Computed values

| compound | system | method | remark | Bader charge of Hf (ground state) [e] | Bader charge of Hf (with the core hole, counting its charge) [e] |
|---|---|---|---|---|---|
| surface-hydroxylated m-HfO2(001) (7.6 OH_br/nm²) | surface Hf atom (bonded to 5 O, and to F of the adsorbate; 1.2 Å below the adsorbate-free surface's top heavy atom) beside reacted XeF2 (split into Xe (with no bond to the surface) and 2 × F (on Hf)), at a coverage of 0.95/nm² | r²SCAN on r²SCAN+rVV10 geometries | other products may be lower | 2.66 | 2.83 |